Simulation summary

1. amorphous oxide with a metal composition of In:Ga:Zn = 1:2:1, Ga atom (bonded to 5 O at 1.85 to 2.08 Å), sample 1, generated by quenching, no defect introduced: r2SCAN (remark: such values missed their lab check; a learned potential made the glass) ⁷¹Ga QCC (C_Q) -22.5 MHz, η (EFG) 0.51
2. dissociation of adsorbed SiBr2Cl2 into SiBr2Cl* and Cl* on Si-terminated Mo5Si3(110): harmonic transition-state theory on rev-vdW-DF2 (remark: this method missed its lab check on barriers) log10 kf(200 °C) in s⁻¹ 7.6, log10 kf(300 °C) in s⁻¹ 8.5, log10 kf(400 °C) in s⁻¹ 9.1, log10 kb (s⁻¹ per site, unit coverages) at 300 °C -5.9, log10 γ at 300 °C, γ = reaction probability per gas-surface collision -4.8
3. bare Mo(110), reaction [C4H9S]* + MoOF4 → F* + [C4H9S]MoOF3* at a full inhibitor layer of butanethiol (bound by BuSH → C4H9S* + ½ H2; 5.9 per nm²), 1.54 nm² cell: optB88-vdW//r2SCAN+rVV10 (remark: not checked against measurements) reaction energy to the adsorbed products, relative to the separated reactants -0.34 eV, reaction energy including product desorption, relative to the separated reactants 1.96 eV
4. Ru + Cs system (two neutral atoms in free space), minimum-energy electronic state among those found: scalar-relativistic r2SCAN energy of the HOMO with the atoms 0.8 Å apart -2.21 eV, energy of the HOMO with the atoms 0.9 Å apart -2.08 eV, energy of the HOMO with the atoms 1 Å apart -3.25 eV, energy of the HOMO with the atoms 1.1 Å apart -4.40 eV, energy of the HOMO with the atoms 1.2 Å apart -5.59 eV, energy of the HOMO with the atoms 1.3 Å apart -5.20 eV
5. gas-phase reaction ZnCpCl → ZnCp + Cl: r2SCAN-D4//PBE0-D3(BJ) DH_298 (bond dissociation enthalpy) 421.7 kJ mol⁻¹
6. α-quartz SiO2 (space group P3221), Te on O's site, in its lowest form at each charge: r2SCAN (remark: not checked against measurements) donor level (+1/0) above Ev 2.07 eV, pressure coefficient of ε(+1/0) − EV 93 meV/GPa, d[EC − ε(+1/0)]/dP 0 meV/GPa
7. bare cubic TaN(100), distorted, reaction BuPO3H2 → O2P(OH)Bu* + H* (by O-H scission, on the surface's metal atoms; BuPO3H2 = butylphosphonic acid), 1.54 nm² cell: RPBE//r2SCAN+rVV10 (remark: r2SCAN+rVV10 missed its lab check on barriers; a structure isn't fully relaxed; its electronic state is in doubt; the adsorbed molecule has all but reacted; the ideal slab's distortion is peculiar to this cell) activation energy Ea referenced to the adsorbed state 1.15 eV
8. OsAl (space group Pm-3m), Os on Al's site paired with one Al vacancy: r2SCAN (remark: this method missed its lab check on diffusion in compounds; its lowest form is Os vacancy plus 2 × Os on Al's site; uses lower magnetic states in which it wasn't relaxed) E_f,eff (300 °C, stoichiometric composition) 2.36 eV